With r2SCAN+rVV10, we obtain for a free-standing (110) slab of cubic (Fm-3m) ZrO2 with 8 cation layers (with 3 H2O taken up on each face per 36 Å² cell) (remark: not checked against measurements; the film left that phase as it relaxed, and what it became depends on the search; some molecules are loosely bound and turn easily; sensitive to the arrangement of H) an effective coordination number in cation layer 7, counted from the surface with the higher vacuum level of 6.6 and an effective coordination number in cation layer 8, counted from the surface with the higher vacuum level of 6.7.